Simulation summary

4H-SiC in P6₃mc, #186, Mg_Si, 4H, Si(k) site, q = -2 | r2SCAN | Mg off-centering distance d_off: 0.02 angstrom